{"formula": "Ba3Pd20O40", "sg": "Cm", "xc": "DFT (r2SCAN)", "mean atoms-in-molecules (AIM) basin volume for Ba [Å^3]": 25.4, "mean atoms-in-molecules (AIM) basin volume for Pd [Å^3]": 11.3, "mean atoms-in-molecules (AIM) basin volume for O [Å^3]": 11.7}
{"formula": "C13H12O3", "sg": "P2_1", "xc": "r2SCAN+rVV10 shifted to the HSE06 gap", "direct absorption onset at α = 1 μm⁻¹ [eV]": 3.83, "computed E_onset − E_g [eV]": 0.07, "direct absorption onset at α = 10 μm⁻¹ [eV]": 3.88, "589 nm absorption coefficient due to k-conserving transitions [per μm]": 0.00, "theoretical maximum power conversion efficiency of a 0.5 μm thick solar cell from direct absorption [%]": 0.2}
{"formula": "SrCo2Ga", "sg": "P6_3/mmc", "xc": "DFT (r2SCAN)", "absorption cross section per unit volume of a small sphere in water from 400 to 700 nm [μm²/μm³]": 22, "absorption cross section per unit volume of a small sphere in water from 700 to 1350 nm [μm²/μm³]": 6.5}
{"formula": "Rb2BaPt2(CN)8", "sg": "P4/mmm", "xc": "hybrid DFT (HSE06)", "computed band gap E_g [eV]": 2.78}
{"formula": "MgMnI4", "sg": "R-3m", "xc": "r2SCAN+U+rVV10", "⟨q_Bader⟩(Mg) [e]": 1.68, "⟨q_Bader⟩(Mn) [e]": 1.22, "⟨q_Bader⟩(I) [e]": -0.72}
{"formula": "LaNiCuAl2", "sg": "P4/nmm", "xc": "DFT (r2SCAN)", "imaginary part of the dielectric constant due to interband transitions at 3 eV": 10, "imaginary part of the dielectric constant due to interband transitions at 5 eV": 8.6}
{"formula": "Cu2O", "sg": "Cmcm", "xc": "r2SCAN with spin–orbit coupling", "spin splitting ΔE_VB [meV]": 0.00, "linear spin-splitting coefficient for holes [eV Å]": 0.00, "energy separation of the spin-split conduction bands [meV]": 0.00, "SOC-induced spin-splitting parameter α (conduction band) [eV Å]": 0.00}
{"formula": "AuInSe2", "sg": "P-1", "xc": "r2SCAN+rVV10", "elastic stiffness constant C45 [GPa]": 1.1, "elastic stiffness constant C46 [GPa]": -3.5, "elastic stiffness constant C56 [GPa]": -0.2}
{"formula": "Li7P3S11", "sg": "P-1", "xc": "DFT (r2SCAN)", "energy separation ΔE to the next valence band [eV]": 0.00}
{"formula": "BaSr2LaSe4", "sg": "P2/m", "xc": "r2SCAN+rVV10", "λ at the reflectance dip [nm]": 720, "R_min at the reflectivity dip [%]": 5}
{"formula": "CaNiO(AsO4)", "sg": "P2_12_12_1", "xc": "r2SCAN+U", "on-site magnetic moment m_Ni [Bohr magnetons]": 1.08}
{"formula": "CuCrSbO6", "sg": "P4_2nm", "xc": "r2SCAN+U shifted to the HSE06 gap", "computed E_onset − E_g [eV]": 0.13, "direct absorption onset at α = 10 μm⁻¹ [eV]": 1.90, "589 nm absorption coefficient due to k-conserving transitions [per μm]": 13, "theoretical maximum power conversion efficiency of a 0.5 μm thick solar cell from direct absorption [%]": 26.8}
{"formula": "Y2FeIrSi2", "sg": "P-4m2", "xc": "DFT (r2SCAN)", "density of states at the Fermi level [per eV per atom]": 0.43}
{"formula": "SrPt4In6", "sg": "I-42m", "xc": "DFT (r2SCAN)", "⟨q_Bader⟩(Sr) [e]": 1.40, "⟨q_Bader⟩(Pt) [e]": -1.19, "⟨q_Bader⟩(In) [e]": 0.56}
{"formula": "La2Rh4Ga3", "sg": "Cmce", "xc": "DFT (r2SCAN)", "real relative permittivity (n² − k²) at 633 nm": 2.7, "imaginary part of the dielectric constant at a wavelength of 633 nm": 21}
{"formula": "Y3Cu4As4O2", "sg": "I4/mmm", "xc": "DFT (r2SCAN)", "R(450 nm) [%]": 42, "R(550 nm) [%]": 46, "R(633 nm) [%]": 41, "R(650 nm) [%]": 39}